Calculated properties

crystal; theory; remark; phonon-limited resistivity at 295 K [μΩ cm]; phonon-limited resistivity at 373 K [μΩ cm]; phonon-limited resistivity at 673 K [μΩ cm]
L12 MgAg3; PBEsol + Boltzmann transport; the same calculation in r2SCAN missed its lab check; 2.96; 3.78; 6.92